First-principles data

Mn5W4 (P-3m1) was studied in PET-OMat-S (machine-learned potential), where its ΔHf equals 0.09 eV/atom.
GeHf2Ti (No. 63) was studied in AM05, where its N(E) within ~0.2 eV of EF equals 0.805 states/eV per atom.